Computed values

MnAl3Ge (No. 166) by r²SCAN -> ρ 3.92 g/cm³, signed distance to the hull of all other phases (positive above) 176 meV/atom, energy of cohesion 3.58 eV atom⁻¹, Fermi-level density of states 0.37 per eV per atom
LuMgTiH7 (No. 2) by r2SCAN+rVV10 -> ρ 5.16 g/cm³, signed distance to the hull of all other phases (positive above) 52 meV/atom, energy of cohesion 3.25 eV atom⁻¹, Fermi-level density of states 0.09 per eV per atom
VWSn2 (Cmmm) by r²SCAN -> ρ 9.54 g/cm³, signed distance to the hull of all other phases (positive above) 205 meV/atom, energy of cohesion 4.66 eV atom⁻¹, Fermi-level density of states 0.46 per eV per atom
LaTaCuSi (No. 12) by r²SCAN -> ρ 8.68 g/cm³, signed distance to the hull of all other phases (positive above) 257 meV/atom, energy of cohesion 5.38 eV atom⁻¹, Fermi-level density of states 0.64 per eV per atom